Simulation summary

We ran r²SCAN on a V3AlO6(11-23) slab (R-3) (remark: may be polar) and found that its surface energy σ is 1.4 J/m².
We ran r²SCAN on a cadmium metaborate(0001) slab (P63) and found that its surface energy σ is 1.2 J/m².
When a RuLa2LiO6(100) slab (P21/c) is calculated with r²SCAN, the surface energy σ is 1.1 J/m².
When a CuRb2AsSe4(101) slab (I-4) is calculated with r²SCAN, the surface energy σ is 0.2 J/m².